DFT results

## La3AlSi2 (space group Pnma)
r2SCAN results
field gradient Vzz (Al): -0.93 ×10²¹ V/m²
field gradient's asymmetry (Al): 0.24
quadrupole coupling size (Al): 3.28 MHz
highest NQR line (Al): 0.973 MHz

## Ni2TaSn (space group No. 194)
r2SCAN results
absorption of a small sphere in water (400 to 700 nm): 8.9 μm²/μm³
absorption of a small sphere in water (700 to 1350 nm): 3.8 μm²/μm³